First-principles data

Q: What does r²SCAN give for La2TiRh3As4 (No. 115)?
A: The computed band-gap energy is 0.0 eV.

Task: estimate the r²SCAN result for Nb3Zn3N (No. 227).
Answer: shear modulus of elasticity 110 GPa, E 275 GPa, Poisson's ratio σ 0.25, density 8.28 g cm⁻³, bulk modulus −V(∂P/∂V) 185 GPa and universal anisotropy index (5G_V/G_R + K_V/K_R − 6) 0.03

Q: What does r²SCAN give for ZrCrP (No. 139)?
A: The electronic density of states at the Fermi level N(E_F) is 0.61 per eV per atom.

Q: What does r²SCAN give for Ba2Mg4In3Sn (P-4m2)?
A: The PDOS(E_F) of barium 5d orbitals per eV per atom of Ba is 0.64, the PDOS(E_F) of indium 5s orbitals per eV per atom of In is 0.067, the PDOS(E_F) of indium 5p orbitals per eV per atom of In is 0.86, the PDOS(E_F) of tin 5s orbitals per eV per atom of Sn is 0.049 and the PDOS(E_F) of tin 5p orbitals per eV per atom of Sn is 0.71.

Task: estimate the GW (G₀W₀@r²SCAN) result for calcium fluorotitanate (No. 225).
Answer: Z factor at the valence band edge 0.77 and quasiparticle renormalization factor Z at the CBM 0.78

Q: What does r²SCAN give for NiPt3 (C2/m)?
A: The electric field gradient (EFG) V_zz at nickel nuclei is 2.77 ×10²¹ V/m², the Ni quadrupolar asymmetry parameter η_Q is 0.06, the magnitude of the Ni quadrupole coupling constant is 10.9 MHz and the highest NQR transition frequency for Ni is 5.44 MHz.

Q: What does r²SCAN give for La2Ni5Ga4 (No. 69)?
A: The stiffness matrix element C44 is 45.1 GPa, the stiffness matrix element C55 is 69.1 GPa and the stiffness matrix element C66 is 24.1 GPa.

Q: What does r²SCAN+SOC give for HfMnPt2 (No. 123)?
A: The MAE/V is -4.61 MJ/m³ and the magnetocrystalline anisotropy energy is -1.9 meV per magnetic atom.